Computed values

* Pmc2₁ MgZnO2 with an Ga-for-Mg substitution level of 3.12% (6.6×10²⁰ cm⁻³), non-SOC calculation, ordered alloy host at its undoped r2SCAN lattice constants, periodic neutral impurity array: LAK on r²SCAN geometries (remark: not checked against measurements) calculated forbidden energy gap of the dopant-free host 2.854 eV
* Mg-substituted 3C-SiC (F-43m) at a doping level of 1.5×10²¹ atoms/cm³ (3.12% of Si lattice positions), periodic dopants in charge state q = 0, undoped lattice parameters from r2SCAN, w/o SOC: HSE06 on r²SCAN geometries (remark: not checked against measurements) calculated forbidden energy gap of the dopant-free host 2.223 eV
* Se-doped SnO2 (P42/mnm, 3.12% of O sites substituted, 1.7×10²¹ cm⁻³), neutral-dopant supercell, cell held at the pristine r2SCAN lattice, mirror-only site symmetry, spin-orbit coupling omitted: TASK on r²SCAN geometries (remark: not checked against measurements) calculated forbidden energy gap of the dopant-free host 2.658 eV
* InP (space group F-43m) doped with Pb to 1.2×10²¹ cm⁻³ (6.25% substitution of In), without spin-orbit coupling, r2SCAN+rVV10 cell size and shape kept as before doping, periodically spaced neutral dopants: r2SCAN (remark: not checked against measurements) calculated forbidden energy gap of the dopant-free host 1.076 eV